a-InGaZnO (In:Ga:Zn = 1:1:4), H atom (neighbours Zn at 1.77 Å (which has 4 O), In at 1.94 Å (4 O), Zn at 1.95 Å (3 O); nearest O at 2.54 and 2.61 Å) at an O vacancy holding two H (charge +1; as two H on metals; the missing O was bonded to 2 In and 2 Zn; nearest metals Zn at 2.0 Å, In at 2.0 Å, Zn at 2.2 Å, In at 2.9 Å and Ga at 3.0 Å) by LAK on r2SCAN geometries (remark: a learned potential made the glass; the structure isn't a minimum in HSE06; this form is never the stable one in HSE06) => isotropic ¹H hyperfine coupling 65.7 MHz, principal ¹H hyperfine value (smallest in size) 63.2 MHz, principal ¹H hyperfine value (middle in size) 64.3 MHz, principal ¹H hyperfine value (largest in size) 69.4 MHz
a-Ga-Zn-O (cation ratio Ga:Zn = 5:1), H atom (neighbours Ga at 1.61 Å (which has 3 O), Zn at 1.85 Å (4 O); nearest O at 2.41 and 2.73 Å) at an O vacancy holding one H (charge 0; as H on metal; the missing O was bonded to 2 Ga and 1 Zn; nearest metals Ga at 1.6 Å, Ga at 1.8 Å, Zn at 2.2 Å, Ga at 2.9 Å and Ga at 3.1 Å) by HSE06 on r2SCAN geometries (remark: not checked against measurements; a learned potential made the glass; it may ionize in a larger cell; this form is never the stable one in HSE06) => isotropic ¹H hyperfine coupling 200 MHz, principal ¹H hyperfine value (smallest in size) 194 MHz, principal ¹H hyperfine value (middle in size) 197 MHz, principal ¹H hyperfine value (largest in size) 207 MHz
a-Ga-Zn-O (cation ratio Ga:Zn = 1:2), H atom (neighbours Ga at 1.65 Å (which has 3 O), Zn at 1.95 Å (3 O), Zn at 2.25 Å (3 O); nearest O at 2.75 and 2.83 Å) at an O vacancy holding one H (charge 0; as H on metal; the missing O was bonded to 1 Ga and 3 Zn; nearest metals Ga at 1.8 Å, Zn at 2.1 Å, Zn at 2.2 Å, Zn at 3.0 Å and Ga at 3.3 Å) by r2SCAN meta-GGA (remark: not checked against measurements; a learned potential made the glass; this form is never the stable one in HSE06) => isotropic ¹H hyperfine coupling 15.7 MHz, principal ¹H hyperfine value (smallest in size) 12.5 MHz, principal ¹H hyperfine value (middle in size) 12.7 MHz, principal ¹H hyperfine value (largest in size) 21.9 MHz
amorphous In-Ga-Zn oxide (In:Ga:Zn = 2:1:2), H atom (neighbours Zn at 1.69 Å (which has 4 O), In at 2.04 Å (4 O); nearest O at 2.35 and 2.56 Å) at interstitial H (charge 0; as H on metal; nearest metals Zn at 1.7 Å, In at 2.0 Å, Zn at 3.1 Å, In at 3.2 Å and Ga at 3.3 Å) by r2SCAN meta-GGA (remark: a learned potential made the glass; the structure isn't a minimum in HSE06; this form is never the stable one in HSE06) => isotropic ¹H hyperfine coupling 534 MHz, principal ¹H hyperfine value (smallest in size) 531 MHz, principal ¹H hyperfine value (middle in size) 533 MHz, principal ¹H hyperfine value (largest in size) 539 MHz
a-In-Ga-O (cation ratio In:Ga = 1:2), H atom (neighbours In at 2.05 Å (which has 6 O), In at 2.19 Å (5 O); nearest O at 1.81 and 2.40 Å) at an O vacancy holding two H (charge +1; as two H on metals; the missing O was bonded to 1 In and 2 Ga; nearest metals Ga at 1.8 Å, In at 2.4 Å, In at 3.1 Å, Ga at 3.3 Å and Ga at 3.4 Å) by LAK on r2SCAN geometries (remark: a learned potential made the glass; this form is never the stable one in HSE06) => isotropic ¹H hyperfine coupling 802 MHz, principal ¹H hyperfine value (smallest in size) 796 MHz, principal ¹H hyperfine value (middle in size) 802 MHz, principal ¹H hyperfine value (largest in size) 808 MHz
a-In-Zn-O (cation ratio In:Zn = 2:1), H atom (neighbours Zn at 1.73 Å (which has 3 O), In at 1.91 Å (5 O); nearest O at 2.60 and 2.62 Å; H at 2.18 Å) with the most spin in its sphere at an O vacancy holding two H (charge +1; as two H on metals; the missing O was bonded to 2 In and 2 Zn; nearest metals Zn at 2.1 Å, In at 2.3 Å, In at 2.5 Å, In at 3.0 Å and Zn at 3.3 Å) by HSE06 on r2SCAN geometries (remark: a learned potential made the glass; the structure isn't a minimum in HSE06; this form is never the stable one in HSE06) => isotropic ¹H hyperfine coupling 318 MHz, principal ¹H hyperfine value (smallest in size) 317 MHz, principal ¹H hyperfine value (middle in size) 318 MHz, principal ¹H hyperfine value (largest in size) 319 MHz
amorphous InGaZnO4, H atom (neighbours Zn at 1.67 Å (which has 4 O), In at 1.91 Å (5 O); nearest O at 2.31 and 2.31 Å) with the most spin in its sphere at interstitial H (charge 0; as H on metal; nearest metals Zn at 1.7 Å, In at 1.9 Å, Ga at 2.8 Å, Zn at 2.8 Å and In at 2.9 Å) by r2SCAN meta-GGA (remark: a learned potential made the glass; the structure isn't a minimum in HSE06; this form is never the stable one in HSE06) => isotropic ¹H hyperfine coupling 595 MHz, principal ¹H hyperfine value (smallest in size) 593 MHz, principal ¹H hyperfine value (middle in size) 594 MHz, principal ¹H hyperfine value (largest in size) 598 MHz
Ga2O3 with an amorphous structure, H atom (neighbours Ga at 1.79 Å (which has 4 O); nearest O at 1.94 and 2.21 Å) at interstitial H (charge 0; as H on metal; nearest metals Ga at 1.8 Å, Ga at 2.5 Å, Ga at 2.5 Å, Ga at 2.8 Å and Ga at 3.0 Å) by HSE06 on r2SCAN geometries (remark: a learned potential made the glass; this form is never the stable one in HSE06) => isotropic ¹H hyperfine coupling 932 MHz, principal ¹H hyperfine value (smallest in size) 923 MHz, principal ¹H hyperfine value (middle in size) 932 MHz, principal ¹H hyperfine value (largest in size) 942 MHz
a-In-Zn-O (cation ratio In:Zn = 1:2), H atom (neighbours Zn at 1.70 Å (which has 4 O), In at 1.96 Å (4 O); nearest O at 2.17 and 2.39 Å) at interstitial H (charge 0; as H on metal; nearest metals Zn at 1.7 Å, In at 2.0 Å, Zn at 2.3 Å, In at 2.8 Å and In at 2.9 Å) by HSE06 on r2SCAN geometries (remark: a learned potential made the glass; the structure isn't a minimum in HSE06; this form is never the stable one in HSE06) => isotropic ¹H hyperfine coupling 689 MHz, principal ¹H hyperfine value (smallest in size) 687 MHz, principal ¹H hyperfine value (middle in size) 688 MHz, principal ¹H hyperfine value (largest in size) 693 MHz
amorphous In-Ga-Zn oxide (In:Ga:Zn = 1:4:1), H atom (neighbours Ga at 1.74 Å (which has 4 O), Ga at 1.81 Å (4 O); nearest O at 2.44 and 2.44 Å) at an O vacancy holding one H (charge 0; as H on metal; the missing O was bonded to 3 Ga; nearest metals Ga at 1.8 Å, Ga at 2.0 Å, Ga at 2.3 Å, In at 2.9 Å and Zn at 3.1 Å) by r2SCAN meta-GGA (remark: not checked against measurements; a learned potential made the glass; the structure isn't a minimum in HSE06; this form is never the stable one in HSE06) => isotropic ¹H hyperfine coupling 11.4 MHz, principal ¹H hyperfine value (smallest in size) 9.7 MHz, principal ¹H hyperfine value (middle in size) 10.5 MHz, principal ¹H hyperfine value (largest in size) 14.1 MHz
a-InGaZnO (In:Ga:Zn = 3:1:2), H atom (neighbours Zn at 1.92 Å (which has 5 O), In at 1.97 Å (4 O); nearest O at 2.37 and 2.57 Å) with the most spin in its sphere at interstitial H (charge 0; as H on metal; nearest metals Zn at 1.9 Å, In at 2.0 Å, Ga at 2.6 Å, In at 2.9 Å and Zn at 3.0 Å) by LAK on r2SCAN geometries (remark: a learned potential made the glass; the structure isn't a minimum in HSE06; this form is never the stable one in HSE06) => isotropic ¹H hyperfine coupling 627 MHz, principal ¹H hyperfine value (smallest in size) 625 MHz, principal ¹H hyperfine value (middle in size) 626 MHz, principal ¹H hyperfine value (largest in size) 631 MHz
a-Ga-Zn-O (cation ratio Ga:Zn = 2:1), H atom (neighbours Ga at 1.54 Å (which has 3 O); nearest O at 2.74 and 2.80 Å) at an O vacancy holding one H (charge 0; as H on metal; the missing O was bonded to 2 Ga and 1 Zn; nearest metals Ga at 1.8 Å, Ga at 2.1 Å, Zn at 2.4 Å, Ga at 3.6 Å and Ga at 3.6 Å) by r2SCAN meta-GGA (remark: not checked against measurements; a learned potential made the glass; it may ionize in a larger cell; this form is never the stable one in HSE06) => isotropic ¹H hyperfine coupling 49.4 MHz, principal ¹H hyperfine value (smallest in size) 44.2 MHz, principal ¹H hyperfine value (middle in size) 45.6 MHz, principal ¹H hyperfine value (largest in size) 58.4 MHz
a-InGaZnO (In:Ga:Zn = 1:2:1), H atom (neighbours Zn at 1.70 Å (which has 4 O); nearest O at 2.33 and 2.47 Å) with the most spin in its sphere at interstitial H (charge 0; as H on metal; nearest metals Zn at 1.7 Å, Ga at 2.5 Å, Ga at 2.8 Å, Ga at 2.9 Å and In at 2.9 Å) by LAK on r2SCAN geometries (remark: a learned potential made the glass; this form is never the stable one in HSE06) => isotropic ¹H hyperfine coupling 1004 MHz, principal ¹H hyperfine value (smallest in size) 1002 MHz, principal ¹H hyperfine value (middle in size) 1005 MHz, principal ¹H hyperfine value (largest in size) 1006 MHz
a-InGaZnO (In:Ga:Zn = 1:1:2), H atom (neighbours Ga at 1.66 Å (which has 4 O), In at 2.17 Å (4 O); nearest O at 2.38 and 2.51 Å) at an O vacancy holding one H (charge 0; as H on metal; the missing O was bonded to 2 Ga and 1 Zn; nearest metals Ga at 1.9 Å, Zn at 2.5 Å, Ga at 2.7 Å, Zn at 3.1 Å and Zn at 3.2 Å) by r2SCAN meta-GGA (remark: not checked against measurements; a learned potential made the glass; this form is never the stable one in HSE06) => isotropic ¹H hyperfine coupling 17.4 MHz, principal ¹H hyperfine value (smallest in size) 15.6 MHz, principal ¹H hyperfine value (middle in size) 15.7 MHz, principal ¹H hyperfine value (largest in size) 21.0 MHz
a-In-Zn-O (cation ratio In:Zn = 1:1), H atom (neighbours Zn at 1.71 Å (which has 3 O), Zn at 1.77 Å (4 O); nearest O at 2.44 and 2.63 Å) with the most spin in its sphere at an O vacancy holding two H (charge +1; as two H on metals; the missing O was bonded to 2 In and 1 Zn; nearest metals Zn at 1.8 Å, In at 2.1 Å, In at 2.2 Å, In at 3.2 Å and In at 3.4 Å) by r2SCAN meta-GGA (remark: a learned potential made the glass; the structure isn't a minimum in HSE06; this form is never the stable one in HSE06) => isotropic ¹H hyperfine coupling 526 MHz, principal ¹H hyperfine value (smallest in size) 523 MHz, principal ¹H hyperfine value (middle in size) 526 MHz, principal ¹H hyperfine value (largest in size) 529 MHz
a-InGaZnO (In:Ga:Zn = 2:1:1), H that isn't a hydroxyl's at interstitial H (charge 0; with a neutral H atom or a hole on O) by HSE06 on r2SCAN geometries (remark: a learned potential made the glass; such forms are almost never the stable ones; some sites ionize in HSE06) => isotropic ¹H hyperfine coupling (mean over 5 sites) 899 MHz, isotropic ¹H hyperfine coupling (lowest of 5 sites) 676 MHz, isotropic ¹H hyperfine coupling (highest of 5 sites) 1165 MHz, scatter (1σ) of the isotropic ¹H hyperfine coupling (over 5 sites) 176 MHz
a-In-Zn-O (cation ratio In:Zn = 1:5), H atom (neighbours Zn at 1.67 Å (which has 3 O), Zn at 1.68 Å (3 O); nearest O at 2.27 and 2.49 Å) at interstitial H (charge 0; as H on metal; nearest metals Zn at 1.7 Å, Zn at 1.7 Å, In at 2.8 Å, Zn at 3.0 Å and In at 3.0 Å) by LAK on r2SCAN geometries (remark: a learned potential made the glass; the structure isn't a minimum in HSE06; this form is never the stable one in HSE06) => isotropic ¹H hyperfine coupling 235 MHz, principal ¹H hyperfine value (smallest in size) 235 MHz, principal ¹H hyperfine value (middle in size) 235 MHz, principal ¹H hyperfine value (largest in size) 236 MHz
a-InGaZnO (In:Ga:Zn = 4:2:3), H that isn't a hydroxyl's at interstitial H (charge 0; with a neutral H atom or a hole on O) by r2SCAN meta-GGA (remark: a learned potential made the glass; such forms are almost never the stable ones; most sites ionize in HSE06) => isotropic ¹H hyperfine coupling (mean over 4 sites) 845 MHz, isotropic ¹H hyperfine coupling (lowest of 4 sites) 595 MHz, isotropic ¹H hyperfine coupling (highest of 4 sites) 996 MHz, scatter (1σ) of the isotropic ¹H hyperfine coupling (over 4 sites) 177 MHz
amorphous In-Zn oxide (In:Zn = 1:3), H atom (neighbours Zn at 1.70 Å (which has 2 O), Zn at 1.71 Å (3 O); nearest O at 2.91 and 2.93 Å) at an O vacancy holding two H (charge +1; as two H on metals; the missing O was bonded to 4 Zn; nearest metals Zn at 1.7 Å, Zn at 2.0 Å, Zn at 2.5 Å, Zn at 3.2 Å and Zn at 3.5 Å) by HSE06 on r2SCAN geometries (remark: a learned potential made the glass; the structure isn't a minimum in HSE06; this form is never the stable one in HSE06) => isotropic ¹H hyperfine coupling 31.6 MHz, principal ¹H hyperfine value (smallest in size) 29.1 MHz, principal ¹H hyperfine value (middle in size) 31.3 MHz, principal ¹H hyperfine value (largest in size) 34.5 MHz
a-InGaZnO (In:Ga:Zn = 5:1:6), H atom (neighbours Zn at 1.71 Å (which has 3 O), Zn at 1.85 Å (3 O), Zn at 1.96 Å (4 O); nearest O at 2.57 and 2.59 Å; H at 1.96 Å) at an O vacancy holding two H (charge +1; as two H on metals; the missing O was bonded to 4 Zn; nearest metals Zn at 1.8 Å, Zn at 1.9 Å, Zn at 1.9 Å, Zn at 2.1 Å and Ga at 3.5 Å) by LAK on r2SCAN geometries (remark: a learned potential made the glass; the structure isn't a minimum in HSE06; this form is never the stable one in HSE06) => isotropic ¹H hyperfine coupling 393 MHz, principal ¹H hyperfine value (smallest in size) 392 MHz, principal ¹H hyperfine value (middle in size) 394 MHz, principal ¹H hyperfine value (largest in size) 395 MHz
a-InGaZnO (In:Ga:Zn = 1:3:6), H atom (neighbours Zn at 1.59 Å (which has 3 O), Zn at 1.73 Å (4 O), Ga at 2.13 Å (3 O); nearest O at 2.43 and 2.59 Å) at an O vacancy holding one H (charge 0; as H on metal; the missing O was bonded to 1 Ga and 2 Zn; nearest metals Ga at 1.7 Å, Zn at 1.8 Å, Zn at 2.2 Å, Zn at 2.6 Å and Ga at 3.2 Å) by LAK on r2SCAN geometries (remark: not checked against measurements; a learned potential made the glass; this form is never the stable one in HSE06) => isotropic ¹H hyperfine coupling 203 MHz, principal ¹H hyperfine value (smallest in size) 199 MHz, principal ¹H hyperfine value (middle in size) 201 MHz, principal ¹H hyperfine value (largest in size) 210 MHz
In2O3 with an amorphous structure, H atom (neighbours In at 1.80 Å (which has 4 O); nearest O at 2.85 and 2.94 Å) at an O vacancy holding one H (charge 0; as H on metal; the missing O was bonded to 3 In; nearest metals In at 2.1 Å, In at 2.5 Å, In at 2.5 Å, In at 3.3 Å and In at 3.6 Å) by LAK on r2SCAN geometries (remark: not checked against measurements; a learned potential made the glass; it may ionize in a larger cell; this form is never the stable one in HSE06) => isotropic ¹H hyperfine coupling 31.9 MHz, principal ¹H hyperfine value (smallest in size) 27.0 MHz, principal ¹H hyperfine value (middle in size) 27.4 MHz, principal ¹H hyperfine value (largest in size) 41.2 MHz
a-InGaZnO (In:Ga:Zn = 3:1:1), H atom (neighbours In at 1.91 Å (which has 5 O), Ga at 1.95 Å (4 O); nearest O at 1.99 and 2.27 Å) at interstitial H (charge 0; as H on metal; nearest metals In at 1.9 Å, Ga at 2.0 Å, Zn at 2.4 Å, In at 3.5 Å and Zn at 3.6 Å) by HSE06 on r2SCAN geometries (remark: a learned potential made the glass; the structure isn't a minimum in HSE06; this form is never the stable one in HSE06) => isotropic ¹H hyperfine coupling 675 MHz, principal ¹H hyperfine value (smallest in size) 671 MHz, principal ¹H hyperfine value (middle in size) 675 MHz, principal ¹H hyperfine value (largest in size) 681 MHz
a-InGaZnO (In:Ga:Zn = 2:3:1), H atom (neighbours In at 1.98 Å (which has 5 O), In at 2.00 Å (5 O); nearest O at 2.46 and 2.60 Å) at an O vacancy holding one H (charge 0; as H on metal; the missing O was bonded to 1 In and 2 Ga; nearest metals Ga at 1.8 Å, Ga at 1.9 Å, In at 2.2 Å, Ga at 3.5 Å and Ga at 3.8 Å) by LAK on r2SCAN geometries (remark: not checked against measurements; a learned potential made the glass; this form is never the stable one in HSE06) => isotropic ¹H hyperfine coupling 74.6 MHz, principal ¹H hyperfine value (smallest in size) 70.7 MHz, principal ¹H hyperfine value (middle in size) 71.6 MHz, principal ¹H hyperfine value (largest in size) 81.4 MHz
a-InGaZnO (In:Ga:Zn = 1:3:2), H atom (neighbours Zn at 1.60 Å (which has 4 O); nearest O at 2.52 and 2.56 Å) with the most spin in its sphere at interstitial H (charge 0; as H on metal; nearest metals Zn at 1.6 Å, Ga at 2.5 Å, Zn at 2.8 Å, Ga at 3.0 Å and In at 3.2 Å) by LAK on r2SCAN geometries (remark: a learned potential made the glass; the structure isn't a minimum in HSE06; this form is never the stable one in HSE06) => isotropic ¹H hyperfine coupling 789 MHz, principal ¹H hyperfine value (smallest in size) 788 MHz, principal ¹H hyperfine value (middle in size) 789 MHz, principal ¹H hyperfine value (largest in size) 790 MHz
a-In-Ga-O (cation ratio In:Ga = 1:5), H atom (neighbours Ga at 2.18 Å (which has 4 O); nearest O at 2.46 and 2.51 Å) with the most spin in its sphere at interstitial H (charge 0; as H on metal; nearest metals Ga at 2.2 Å, Ga at 2.9 Å, In at 3.1 Å, Ga at 3.3 Å and Ga at 3.3 Å) by HSE06 on r2SCAN geometries (remark: a learned potential made the glass; the structure isn't a minimum in HSE06; this form is never the stable one in HSE06) => isotropic ¹H hyperfine coupling 1347 MHz, principal ¹H hyperfine value (smallest in size) 1343 MHz, principal ¹H hyperfine value (middle in size) 1346 MHz, principal ¹H hyperfine value (largest in size) 1353 MHz
amorphous Ga-Zn oxide (Ga:Zn = 1:1), H atom (neighbours Ga at 1.62 Å (which has 3 O), Zn at 1.93 Å (3 O); nearest O at 2.77 and 2.92 Å) at an O vacancy holding one H (charge 0; as H on metal; the missing O was bonded to 2 Ga and 1 Zn; nearest metals Zn at 1.8 Å, Ga at 1.9 Å, Ga at 2.1 Å, Zn at 3.4 Å and Ga at 3.5 Å) by LAK on r2SCAN geometries (remark: not checked against measurements; a learned potential made the glass; this form is never the stable one in HSE06) => isotropic ¹H hyperfine coupling 65.8 MHz, principal ¹H hyperfine value (smallest in size) 57.8 MHz, principal ¹H hyperfine value (middle in size) 60.0 MHz, principal ¹H hyperfine value (largest in size) 79.6 MHz
amorphous In-Ga-Zn oxide (In:Ga:Zn = 2:1:3), H atom (neighbours Zn at 1.69 Å (which has 4 O), Zn at 1.70 Å (3 O); nearest O at 2.51 and 2.64 Å) at interstitial H (charge 0; as H on metal; nearest metals Zn at 1.7 Å, Zn at 1.7 Å, Zn at 2.6 Å, Zn at 2.8 Å and Zn at 3.1 Å) by r2SCAN meta-GGA (remark: a learned potential made the glass; this form is never the stable one in HSE06) => isotropic ¹H hyperfine coupling 357 MHz, principal ¹H hyperfine value (smallest in size) 356 MHz, principal ¹H hyperfine value (middle in size) 357 MHz, principal ¹H hyperfine value (largest in size) 358 MHz
amorphous In-Ga-Zn oxide (In:Ga:Zn = 10:1:1), H atom (neighbours In at 1.87 Å (which has 4 O), In at 1.95 Å (4 O); nearest O at 2.76 and 2.82 Å) at an O vacancy holding one H (charge 0; as H on metal; the missing O was bonded to 4 In; nearest metals In at 1.9 Å, In at 2.3 Å, Zn at 2.6 Å, In at 2.8 Å and In at 2.9 Å) by r2SCAN meta-GGA (remark: not checked against measurements; a learned potential made the glass; it may ionize in a larger cell; this form is never the stable one in HSE06) => isotropic ¹H hyperfine coupling 29.9 MHz, principal ¹H hyperfine value (smallest in size) 28.0 MHz, principal ¹H hyperfine value (middle in size) 28.4 MHz, principal ¹H hyperfine value (largest in size) 33.4 MHz
a-Ga-Zn-O (cation ratio Ga:Zn = 1:5), H that isn't a hydroxyl's at interstitial H (charge 0; with a neutral H atom or a hole on O) by HSE06 on r2SCAN geometries (remark: a learned potential made the glass; such forms are almost never the stable ones; some sites aren't minima in HSE06; some sites ionize in HSE06) => isotropic ¹H hyperfine coupling (mean over 9 sites) 658 MHz, isotropic ¹H hyperfine coupling (lowest of 9 sites) 461 MHz, isotropic ¹H hyperfine coupling (highest of 9 sites) 829 MHz, scatter (1σ) of the isotropic ¹H hyperfine coupling (over 9 sites) 135 MHz